Computed values

crystal, symmetry, case, functional, density of states within about 0.4 eV of the Fermi level [states/eV per atom]
triclinic Pd2F5, P-1, "S at the F position (site 2 of 3), 1 in 20", AM05, 0.546
trigonal Hf3Zr2S8Te2, P-3m1, "neutral Zr antisite on the Hf site (site 2 of 2), 45-atom cell", OFR2, 0.248
HfZn3Ga3, R-3m, "Pb substituting for Ga, 1 in 12", rev-vdW-DF2, 0.265
orthorhombic Ag2CuSn2, Fmmm, -, LDA, 0.377